Simulation summary

We ran r2SCAN meta-GGA on interfacial Co at coincident Ru(0001)/TaN(0001) (WC type, N-terminated) (solute in place of Ru, 1.0 Å away from the interface plane, areal density one solute per 1.01 nm², 16:13 cell matching, rotation angle 13.9°, TaN in-plane strains of 2.2% and 2.2%) (remark: not checked against measurements; an idealized interface, with no sites tried inside the TaN) and found that its segregation energy from substitutional solution in bulk ruthenium (negative when the solute is bound) is -0.28 eV.

We ran RPBE on Ti segregated to the coincidence interface between Ru(0001) and Si-terminated 3C-SiC(111) (one solute per 0.76 nm² of interface, lattice-matched at 4:3 surface cells with a 30° twist, mismatch strain of 1.4% and 1.4% taken up by SiC) (remark: not checked against measurements; an idealized interface, with no sites tried inside the SiC) and found that its segregation energy at the most stable site, relative to a substitutional site in bulk Ru (negative = favorable segregation) is -0.89 eV.

We ran r2SCAN meta-GGA on hcp Ru (11-21)[1-100] symmetric tilt grain boundary containing Al (solute at the most compressed Ru site of the GB, 1 atom per 0.84 nm²) (remark: this method missed its lab check) and found that its segregation energy from substitutional solution in bulk ruthenium (negative when the solute is bound) is -0.19 eV.

When Co at the coincidence interface of Ru(0001) with β-Si3N4(0001) (substituting for Ru 1.2 Å from the interface plane, one solute atom per 1.58 nm², matched at 25:3 surface cells, rotated by 30°, Si3N4 strained by 2.6% and 2.6%) is calculated with r2SCAN meta-GGA (remark: not checked against measurements; an idealized interface, with no sites tried inside the Si3N4), the segregation energy from substitutional solution in bulk ruthenium (negative when the solute is bound) is -0.68 eV.